Relaxed structures from a DFT study of Al on Si's site at the perfect screw dislocation in SiC (F-43m)

They can include metastable forms and reference structures, such as a clean host or a free molecule. Learned potentials proposed many of the starting structures, and made any amorphous part.

The defect in the dipole's cell (AlC288Si287, charge -1), relaxed in r2SCAN:
576
Lattice="16.3671 -15.1168 1.5399 15.8743 15.1168 -1.5401 0 0 12.3218" pbc="T T T"
Si 23.156 7.87 -0.747
C 10.639 7.189 -0.564
C 21.369 7.274 -0.589
Si 10.645 5.307 -0.517
Si 12.427 7.829 -0.466
Si 19.548 10.422 -0.46
C 14.237 4.708 -0.38
C 19.586 4.756 -0.437
Si 16.015 5.358 -0.376
C 16.001 7.244 -0.397
Si 17.78 7.887 -0.439
C 12.419 9.715 -0.432
C 17.77 9.779 -0.397
Si 14.195 10.362 -0.367
Si 14.265 2.825 -0.272
C 14.172 12.252 -0.252
Si 15.935 12.907 -0.222
C 10.924 -0.392 0.049
Si 31.341 0.307 0.019
Si 23.101 0.417 -0.031
C 15.88 14.796 -0.027
Si 4.421 0.368 0.068
C 19.771 -2.812 0.312
Si 10.877 -2.279 0.296
C 4.373 2.25 0.298
Si 27.687 2.782 0.323
Si 21.545 -2.159 0.37
C 25.907 2.118 0.413
C 9.129 -2.99 0.523
Si 6.147 2.869 0.504
Si 9.095 -4.818 0.601
C 6.141 4.755 0.584
C 23.399 -5.346 0.671
Si 24.063 5.346 0.694
C 24.07 7.232 0.738
C 7.286 -5.363 0.84
Si 7.938 5.341 0.817
C 7.94 7.229 0.774
Si 25.187 -4.745 0.914
C 22.263 4.782 0.921
Si 9.739 7.828 0.931
C 25.166 -2.82 0.993
Si 22.258 2.923 0.997
Si 20.465 7.904 0.987
C 20.461 9.797 1.034
Si 5.42 -2.138 1.144
C 8.271 -0.461 1.122
C 9.805 2.145 1.077
C 11.552 4.684 1.069
Si 13.334 5.329 1.134
Si 18.687 5.381 1.111
C 13.321 7.214 1.096
C 18.685 7.268 1.084
Si 15.104 7.858 1.132
Si 11.521 10.341 1.094
C 3.649 -2.799 1.201
Si 26.957 -2.254 1.215
C 20.495 2.247 1.213
Si 11.578 2.798 1.179
C 16.913 4.732 1.174
C 15.088 9.747 1.169
Si 16.863 10.393 1.17
C 15.166 2.193 1.307
Si 16.934 2.848 1.282
C 16.836 12.283 1.284
C 26.852 -0.375 1.457
C 18.753 -0.298 1.535
Si 1.751 0.338 1.549
Si 9.948 0.267 1.463
Si 15.227 0.309 1.512
Si 28.655 0.28 1.545
Si 20.487 0.358 1.451
C 13.474 -0.351 1.558
C 5.317 -0.256 1.577
C 15.41 -12.921 1.748
Si 13.519 -2.235 1.748
Si 17.175 -12.266 1.772
C 17.083 -2.835 1.769
Si 18.85 -2.178 1.785
C 28.6 2.164 1.809
Si 3.474 2.875 1.841
C 17.153 -10.379 1.879
Si 13.574 -9.794 1.916
Si 18.929 -9.733 1.941
Si 15.345 -7.257 1.919
C 15.335 -5.37 1.883
Si 17.111 -4.72 1.882
C 11.755 -2.888 1.852
C 11.792 -10.441 1.98
C 13.566 -7.905 1.954
C 18.923 -7.846 1.968
C 20.705 -5.318 2.018
Si 11.764 -4.772 1.958
Si 8.18 -2.249 2.01
Si 9.986 -7.286 2.121
Si 20.706 -7.207 2.066
C 9.987 -5.407 2.121
Si 22.498 -4.696 2.148
C 22.506 -2.794 2.053
Si 6.997 0.445 2.106
C 7.052 2.309 2.097
Si 24.98 2.804 2.096
C 24.981 4.695 2.161
Si 23.158 7.878 2.331
Si 6.376 -4.697 2.444
C 8.857 4.698 2.431
C 26.105 -5.409 2.471
C 6.386 -2.794 2.538
Si 23.119 0.444 2.485
C 23.175 2.307 2.494
Si 8.86 2.806 2.496
Si 21.364 5.393 2.502
C 10.635 7.207 2.516
C 21.371 7.276 2.491
Si 24.303 -2.25 2.582
C 19.587 4.757 2.641
Si 10.647 5.317 2.565
Si 12.424 7.835 2.623
Si 17.779 7.884 2.642
C 12.412 9.724 2.648
Si 19.546 10.416 2.621
C 27.875 -2.889 2.739
C 14.233 4.703 2.7
Si 16.012 5.354 2.705
C 16 7.24 2.659
C 17.769 9.774 2.683
Si 14.191 10.365 2.722
Si 2.726 -2.178 2.808
Si 29.64 -2.238 2.843
C 12.482 2.16 2.783
C 17.834 2.218 2.84
Si 14.258 2.818 2.811
Si 19.597 2.875 2.75
C 14.163 12.258 2.828
Si 15.929 12.909 2.862
C 21.439 -0.258 3.016
C 29.593 -0.349 3.033
Si 12.536 0.281 3.047
Si 17.875 0.337 3.041
C 10.732 -0.375 3.135
C 2.629 -0.293 3.057
C 16.128 -0.323 3.079
Si 26.069 0.266 3.128
Si 31.345 0.306 3.08
Si 4.364 0.358 3.142
C 15.866 14.798 3.057
C 18.075 -12.89 3.29
Si 14.501 -12.301 3.322
C 14.42 -2.866 3.304
Si 16.183 -2.206 3.273
C 14.476 -10.411 3.432
Si 16.253 -9.761 3.427
C 18.015 -5.338 3.45
Si 14.439 -4.75 3.415
C 19.771 -2.801 3.392
Si 10.834 -2.251 3.377
Si 21.543 -2.137 3.448
C 4.37 2.25 3.379
Si 27.696 2.797 3.413
C 19.826 -10.357 3.489
C 16.244 -7.873 3.461
Si 12.67 -7.284 3.513
Si 18.023 -7.226 3.491
C 12.666 -5.4 3.483
Si 19.797 -4.692 3.513
C 24.392 -0.462 3.47
C 25.926 2.145 3.516
Si 10.893 -9.807 3.567
Si 21.606 -9.726 3.629
C 10.891 -7.925 3.615
C 21.604 -7.845 3.638
C 9.046 -2.82 3.599
Si 6.135 2.923 3.595
Si 9.065 -4.743 3.678
C 6.136 4.783 3.671
Si 23.398 -7.247 3.798
C 23.404 -5.363 3.75
Si 24.058 5.34 3.773
C 24.065 7.229 3.815
C 7.281 -5.346 3.921
Si 7.94 5.346 3.899
C 7.937 7.233 3.854
Si 25.218 -4.82 3.991
C 22.265 4.755 4.008
Si 9.733 7.828 4.029
C 25.248 -2.991 4.067
Si 22.268 2.869 4.087
C 11.545 4.674 4.149
Si 20.462 7.902 4.065
C 20.455 9.79 4.116
Si 5.421 -2.16 4.223
C 9.785 2.117 4.179
C 16.915 4.718 4.245
Si 13.332 5.327 4.218
Si 18.683 5.381 4.189
C 13.32 7.212 4.175
C 18.694 7.266 4.157
Si 15.114 7.85 4.215
C 15.09 9.747 4.249
Si 11.521 10.337 4.19
C 3.649 -2.811 4.28
Si 26.999 -2.282 4.295
C 20.496 2.248 4.294
Si 11.567 2.784 4.268
Si 16.863 10.393 4.253
C 15.165 2.191 4.384
Si 16.933 2.846 4.356
C 16.84 12.287 4.362
C 27.044 -0.391 4.541
Si 20.544 0.369 4.524
C 13.472 -0.355 4.606
C 5.258 -0.291 4.634
C 18.782 -0.288 4.612
Si 1.748 0.338 4.641
Si 15.222 0.308 4.574
Si 28.738 0.281 4.626
Si 6.978 0.417 4.623
Si 9.901 0.242 4.721
C 15.41 -12.922 4.825
Si 13.515 -2.238 4.816
Si 17.176 -12.268 4.85
C 11.751 -2.895 4.909
C 17.087 -2.831 4.852
Si 18.855 -2.17 4.867
C 28.619 2.167 4.887
Si 3.472 2.875 4.925
C 17.153 -10.38 4.958
Si 13.577 -9.789 4.998
Si 18.929 -9.736 5.021
C 13.569 -7.901 5.037
C 18.922 -7.849 5.048
Si 15.346 -7.255 5.002
C 15.337 -5.368 4.966
Si 11.762 -4.777 5.026
Si 17.113 -4.717 4.965
C 11.798 -10.431 5.065
Si 20.705 -7.215 5.144
C 20.699 -5.329 5.096
C 22.488 -2.823 5.112
C 24.384 -0.472 5.145
Si 9.982 -7.289 5.183
C 9.983 -5.409 5.17
Si 22.489 -4.711 5.22
C 7.04 2.239 5.155
Si 24.96 2.798 5.178
C 24.97 4.693 5.243
Si 8.173 -2.301 5.267
Si 23.152 7.869 5.414
Si 6.365 -4.711 5.533
Si 24.297 -2.302 5.486
C 8.844 4.688 5.509
C 26.102 -5.407 5.581
C 6.368 -2.822 5.641
C 8.263 -0.472 5.608
C 23.164 2.241 5.597
Si 8.837 2.796 5.574
Si 10.64 5.305 5.646
Si 21.357 5.396 5.574
C 10.624 7.188 5.587
C 21.363 7.274 5.57
C 19.582 4.758 5.722
C 16.044 7.214 5.682
Si 12.417 7.82 5.71
Si 17.772 7.88 5.713
C 12.42 9.715 5.729
Si 19.544 10.421 5.703
C 27.87 -2.893 5.842
Si 19.593 2.876 5.829
C 14.236 4.708 5.78
Si 16.018 5.368 5.774
C 17.77 9.778 5.765
Si 14.2 10.373 5.811
Si 2.731 -2.173 5.888
Si 29.635 -2.233 5.934
C 12.499 2.162 5.864
C 17.829 2.223 5.921
Si 14.264 2.828 5.89
C 14.167 12.268 5.899
Si 15.934 12.911 5.941
Si 26.023 0.241 6.031
C 2.659 -0.285 6.142
C 21.381 -0.292 6.12
C 29.59 -0.346 6.143
Si 12.618 0.281 6.124
Si 17.871 0.34 6.113
Si 23.101 0.418 6.13
C 15.88 14.801 6.133
C 10.923 -0.393 6.21
C 16.114 -0.32 6.156
Si 31.341 0.307 6.179
Si 4.421 0.368 6.23
C 18.073 -12.89 6.372
Si 14.509 -12.295 6.402
C 14.41 -2.861 6.384
Si 16.176 -2.204 6.352
C 14.481 -10.408 6.512
Si 16.256 -9.76 6.508
C 16.246 -7.873 6.541
C 18.015 -5.341 6.53
Si 14.434 -4.747 6.495
C 19.771 -2.811 6.473
Si 10.877 -2.28 6.457
Si 21.545 -2.158 6.531
C 4.372 2.249 6.459
Si 27.686 2.782 6.484
C 19.826 -10.356 6.57
Si 10.886 -9.804 6.648
Si 12.665 -7.28 6.593
Si 18.024 -7.227 6.571
C 12.658 -5.394 6.564
Si 19.796 -4.698 6.592
C 25.907 2.118 6.573
Si 21.606 -9.719 6.72
C 10.881 -7.912 6.696
C 21.605 -7.838 6.723
C 9.128 -2.991 6.684
Si 6.145 2.868 6.665
C 6.139 4.754 6.745
C 23.4 -5.346 6.831
Si 9.094 -4.819 6.762
Si 23.401 -7.239 6.881
Si 24.061 5.346 6.855
C 7.936 7.228 6.935
C 24.066 7.232 6.899
C 7.285 -5.363 7.001
Si 7.936 5.339 6.978
Si 25.189 -4.746 7.075
C 22.26 4.783 7.082
Si 9.735 7.825 7.091
Si 20.457 7.905 7.149
C 25.167 -2.82 7.153
C 9.8 2.138 7.237
Si 22.256 2.924 7.158
C 11.54 4.668 7.229
C 18.68 7.27 7.246
C 20.46 9.797 7.196
Si 5.42 -2.138 7.306
C 8.269 -0.464 7.283
Si 11.571 2.793 7.34
C 16.91 4.736 7.334
Si 13.318 5.337 7.292
Si 18.68 5.386 7.272
C 13.235 7.182 7.251
Al 15.098 7.86 7.293
C 15.089 9.836 7.336
Si 11.523 10.339 7.254
Si 16.85 10.405 7.333
C 3.651 -2.799 7.362
Si 26.958 -2.253 7.376
C 20.493 2.249 7.374
Si 16.93 2.856 7.442
C 16.847 12.3 7.445
C 15.165 2.193 7.467
C 26.852 -0.375 7.618
Si 9.945 0.264 7.624
Si 20.486 0.36 7.612
C 13.474 -0.351 7.718
C 5.317 -0.256 7.738
C 18.752 -0.295 7.696
Si 1.752 0.34 7.711
Si 15.226 0.311 7.672
Si 28.655 0.281 7.705
C 15.409 -12.92 7.908
Si 17.175 -12.266 7.933
C 17.083 -2.834 7.93
Si 13.519 -2.234 7.909
Si 18.849 -2.176 7.946
C 17.153 -10.378 8.039
C 15.335 -5.37 8.044
Si 17.111 -4.719 8.043
C 11.755 -2.888 8.014
C 28.601 2.164 7.969
Si 3.474 2.876 8.002
C 11.792 -10.44 8.141
Si 13.574 -9.793 8.076
Si 18.929 -9.733 8.102
C 13.566 -7.905 8.115
C 18.924 -7.846 8.129
Si 15.345 -7.257 8.08
Si 11.764 -4.772 8.119
Si 20.708 -7.208 8.226
C 20.705 -5.318 8.179
C 22.506 -2.795 8.214
Si 8.179 -2.251 8.171
Si 9.984 -7.286 8.282
C 9.986 -5.407 8.282
Si 22.499 -4.697 8.309
Si 6.997 0.444 8.267
C 7.051 2.308 8.258
Si 24.98 2.804 8.257
C 24.98 4.695 8.322
Si 23.154 7.878 8.493
C 26.104 -5.41 8.631
Si 6.374 -4.698 8.605
Si 23.119 0.443 8.646
C 8.853 4.695 8.592
C 6.386 -2.795 8.7
Si 24.304 -2.251 8.743
C 23.174 2.307 8.655
Si 8.858 2.804 8.656
Si 10.642 5.316 8.723
Si 21.36 5.394 8.664
C 10.618 7.204 8.686
C 21.366 7.277 8.654
C 19.584 4.76 8.804
Si 12.414 7.827 8.766
Si 17.77 7.878 8.814
C 12.411 9.722 8.809
C 17.769 9.776 8.844
Si 19.542 10.416 8.781
C 27.876 -2.888 8.9
C 12.481 2.158 8.944
Si 19.595 2.878 8.912
C 14.232 4.703 8.86
Si 16.015 5.365 8.875
C 16.043 7.212 8.903
Si 14.196 10.377 8.868
Si 2.729 -2.171 8.969
Si 29.642 -2.234 9.004
C 17.831 2.223 9.003
Si 14.257 2.822 8.97
C 14.158 12.271 8.999
Si 15.929 12.913 9.02
C 2.633 -0.286 9.219
C 16.127 -0.322 9.24
C 21.439 -0.258 9.177
C 29.593 -0.345 9.194
Si 12.535 0.281 9.207
Si 17.874 0.341 9.203
Si 31.346 0.309 9.241
C 15.867 14.803 9.219
C 10.732 -0.376 9.295
Si 26.07 0.265 9.29
Si 4.366 0.362 9.303
Si 16.183 -2.205 9.434
C 18.075 -12.888 9.451
Si 14.501 -12.3 9.482
C 14.42 -2.865 9.465
Si 10.834 -2.251 9.538
C 4.371 2.253 9.541
C 14.477 -10.411 9.592
C 19.826 -10.356 9.65
Si 16.254 -9.761 9.588
C 16.244 -7.873 9.621
C 12.666 -5.4 9.644
C 18.015 -5.338 9.61
Si 14.439 -4.75 9.576
C 19.771 -2.8 9.552
Si 21.544 -2.137 9.609
C 24.393 -0.462 9.631
Si 27.697 2.796 9.574
Si 10.893 -9.807 9.728
Si 12.669 -7.284 9.673
Si 18.024 -7.226 9.652
Si 19.797 -4.692 9.673
C 25.926 2.145 9.676
Si 21.606 -9.726 9.79
C 10.89 -7.925 9.776
C 21.604 -7.845 9.8
Si 9.064 -4.743 9.839
C 9.046 -2.82 9.76
Si 6.135 2.925 9.756
C 6.136 4.784 9.833
C 23.404 -5.364 9.912
Si 24.058 5.34 9.934
Si 23.398 -7.248 9.96
C 7.935 7.232 10.021
C 24.065 7.229 9.975
C 7.281 -5.346 10.083
Si 7.939 5.346 10.061
Si 25.218 -4.821 10.151
C 25.248 -2.992 10.229
Si 22.268 2.869 10.248
C 22.265 4.755 10.168
Si 9.731 7.828 10.192
Si 20.462 7.904 10.233
C 9.785 2.117 10.34
C 11.545 4.674 10.309
C 13.321 7.211 10.333
C 18.695 7.268 10.334
C 20.455 9.791 10.278
Si 11.52 10.336 10.344
C 3.651 -2.809 10.441
Si 5.422 -2.159 10.384
Si 11.568 2.784 10.426
C 16.915 4.721 10.423
Si 13.332 5.327 10.371
Si 18.683 5.382 10.355
Si 15.114 7.85 10.368
C 15.09 9.747 10.408
Si 16.864 10.394 10.406
Si 27 -2.283 10.456
C 15.165 2.192 10.545
C 20.496 2.247 10.455
Si 16.933 2.847 10.525
C 16.84 12.287 10.522
C 27.044 -0.392 10.703
Si 15.222 0.308 10.734
Si 20.544 0.368 10.685
C 13.472 -0.354 10.767
C 5.26 -0.29 10.795
C 18.782 -0.288 10.772
Si 1.749 0.341 10.801
Si 28.739 0.279 10.789
Si 6.979 0.418 10.784
Si 9.902 0.242 10.881
C 15.41 -12.92 10.986
Si 17.176 -12.267 11.011
C 17.087 -2.831 11.013
Si 13.515 -2.238 10.977
Si 18.855 -2.17 11.027
C 28.62 2.165 11.049
C 17.153 -10.379 11.119
C 15.337 -5.368 11.127
Si 17.113 -4.717 11.125
C 11.751 -2.895 11.07
Si 3.473 2.876 11.086
C 11.799 -10.432 11.226
Si 13.577 -9.789 11.159
Si 18.929 -9.735 11.182
C 13.569 -7.901 11.198
C 18.922 -7.849 11.209
Si 15.346 -7.255 11.162
Si 11.762 -4.777 11.187
Si 9.982 -7.289 11.344
Si 20.705 -7.215 11.305
C 9.983 -5.409 11.331
C 20.699 -5.329 11.256
C 22.488 -2.823 11.273
C 24.385 -0.472 11.306
C 7.042 2.241 11.316
Si 24.961 2.798 11.339
Si 22.489 -4.711 11.381
Si 8.174 -2.3 11.428
C 24.971 4.693 11.403
Si 24.297 -2.302 11.647
C 26.101 -5.408 11.744
Si 6.365 -4.71 11.693
Si 8.84 2.798 11.735
C 8.848 4.691 11.671
Si 21.361 5.395 11.735
C 6.368 -2.821 11.802
C 8.264 -0.47 11.768
C 23.165 2.24 11.757
C 27.87 -2.894 12.005
Si 2.731 -2.172 12.046
C 12.5 2.164 12.025
Si 19.595 2.873 11.99
Si 29.635 -2.236 12.098
C 17.831 2.218 12.084
Si 26.023 0.24 12.192
C 2.66 -0.285 12.302
C 16.114 -0.321 12.317
C 21.381 -0.293 12.28
C 29.59 -0.349 12.31
Si 12.618 0.281 12.285
Si 17.872 0.337 12.274
C 18.073 -12.888 12.533
C 14.41 -2.861 12.545
Si 16.177 -2.205 12.513
Si 14.509 -12.295 12.564
C 14.481 -10.408 12.673
C 19.826 -10.355 12.732
Si 16.256 -9.76 12.669
C 16.246 -7.873 12.702
Si 18.024 -7.227 12.732
C 12.658 -5.394 12.725
C 18.015 -5.341 12.691
Si 14.434 -4.747 12.656
Si 10.887 -9.804 12.808
Si 12.665 -7.28 12.754
Si 19.796 -4.698 12.753
Si 21.605 -9.718 12.881
C 10.882 -7.913 12.857
C 21.604 -7.837 12.885
Si 23.399 -7.238 13.044
